Simulation summary

Calculations on the initial uptake of bis(ethylbenzene)molybdenum after the inhibitor acetic acid (100 Pa; a layer with a one-molecule gap in each cell wherever it stays) on clean Mo(110) vs. amorphous SiO2 with 4.1 OH/nm² (precursor at 10 Pa) with transition-state theory on optB88-vdW//r²SCAN+rVV10 (no better than guessing on published processes) (remark: r2SCAN+rVV10 missed its lab check on sticking probabilities; first steps on ideal surfaces, not a film's selectivity; one patch of a glass that a learned potential made; the slab has a lower form; this approach missed its lab check on selectivity; uptake on SiO2 is rough) yield a log10 uptake rate on Mo(110) minus log10 uptake rate on SiO2 at 150 °C of 18.1.